First-principles data

## trigonal Cd4As2S [P3m1, trigonal], (11-20) surface, 11.1 Å thick
DFT-PBEsol results
average nearest-neighbour interatomic distance: 2.507 Å
film thickness t from the outermost nuclear positions: 9.651 Å
shortest interatomic distance d_min: 2.383 Å

## CoNiSi2 [Pmm2], (110) surface, 6.5 Å film
DFT-PBEsol results
average nearest-neighbour interatomic distance: 2.292 Å
film thickness t from the outermost nuclear positions: 4.402 Å
shortest interatomic distance d_min: 2.211 Å